HfTi2C (Cmmm), on the lattice of HfTi2O / r2SCAN meta-GGA / D(E) averaged from about 0.2 eV below to about 0.2 eV above E_F: 0.750 states/eV per atom / average Fermi velocity: 3.162 10⁵ m/s
potassium calcium bromide (R-3) / HSE06 hybrid DFT / a: 7.659 Å / unit-cell edge length c: 21.85 Å / calculated density: 2.862 g cm⁻³ / mean nearest-neighbour distance: 2.978 Å / average distance from Br to its 4 nearest neighbors: 3.126 Å
WPt5 (P4/mmm) / r2SCAN meta-GGA / mean atomic volume: 15 A^3/atom
V4Mo2N3 (C2) / PBEsol+DMFT / computed VBM–CBM gap: 0.0 eV
NaLiSrSiO4 (I-4), -3% biaxial strain in the (001) plane, other dimensions held / HSE06 hybrid DFT / computed VBM–CBM gap: 6.9 eV
SrGa3Si (I4mm), on the lattice of SrAl3Si / HISS (remark: doubtful) / D(E) averaged from about 0.2 eV below to about 0.2 eV above E_F: 0.218 states/eV per atom
Be2SnSiAs4 (I-4), -1.6% biaxial strain in the (110) plane / DFT (PBEsol) / mean atomic volume: 20 A^3/atom
ScInTe2 (Cm) / r2SCAN meta-GGA / mean atomic volume: 31 A^3/atom
Al4P2AsSb (R3m), -1.5% biaxial strain in the (0001) plane / GFN1-xTB (tight binding) / energy relative to the unstrained structure: 4.563 meV per atom / average in-plane normal stress (+ tensile, − compressive): -2.238 GPa
CsKAgSb (Ama2) / HSE06 hybrid DFT / E_f: -0.4 eV/atom
cesium hexafluoroantimonate (Fm-3m) / DFT (PBEsol) / computed direct gap E_g,dir: 5.509 eV
YCu2P2 (P-3m1) / DFT (PBEsol) / D(E) averaged from about 0.2 eV below to about 0.2 eV above E_F: 0.458 states/eV per atom / G_VRH: 46.78 GPa / Young's modulus (Voigt–Reuss–Hill average): 123.8 GPa / single-crystal elastic constant C11: 198.8 GPa / single-crystal elastic constant C12: 72.10 GPa / single-crystal elastic constant C13: 80.74 GPa
Cd2HgZn3O6 (P3m1) / HSE06 hybrid DFT / computed VBM–CBM gap: 0.6 eV
Ru2CuAl (Pmmm) / HSE06 hybrid DFT (remark: without LO-TO splitting) / maximum zone-center phonon frequency (no LO-TO splitting): 333 cm-1
YHfInGa (F-43m) / HSE06 hybrid DFT / D(E) averaged from about 0.2 eV below to about 0.2 eV above E_F: 0.863 states/eV per atom / average Fermi velocity: 4.035 10⁵ m/s
GaAlAsSb (Pmc21), +1% biaxial strain in the (100) plane, other dimensions held / DFT (PBEsol) / energy relative to the unstrained structure: 2.348 meV per atom / average in-plane normal stress (+ tensile, − compressive): 1.434 GPa
Ta3Ru (Fm-3m) / AM05+SOC / mean atomic volume: 16 A^3/atom
ordered AlP0.25As0.75 (Pmm2), -4.5% uniaxial strain along [001] / DFT (PBEsol) / lowest Γ-point phonon frequency excluding acoustic modes (imaginary reported as negative): 86.94 cm-1 / κ_l,avg (300 K): 41.58 W/m·K / isotropic average of the lattice thermal conductivity tensor at 300 K in the absence of isotopic disorder: 41.58 W/m·K
chromium diarsenide (C2/m), +4.5% uniaxial strain along [001], other dimensions held / r2SCAN meta-GGA (remark: without LO-TO splitting) / maximum zone-center phonon frequency (no LO-TO splitting): 338 cm-1
CsScTe2 (R-3m) / DFT-LDA (remark: doubtful: it includes the strain energy of another functional's geometry) / E_f: -1.3 eV/atom
Sr2TaNbF14 (Pm) / TASK (remark: doubtful) / directionally averaged hole effective mass (harmonic mean): 4.378 mₑ
Sr4SbPBr2 (I-4m2), at 1 GPa / HSE06 hybrid DFT / computed direct gap E_g,dir: 1.822 eV
Cu2CdSnS2Te2 (Fmm2) / DFT (PBEsol) / E_f: -0.3 eV/atom
PtAg5 (P-62m) / PET-OMat-S (machine-learned potential) / lowest Γ-point phonon frequency excluding acoustic modes (imaginary reported as negative): 62.42 cm-1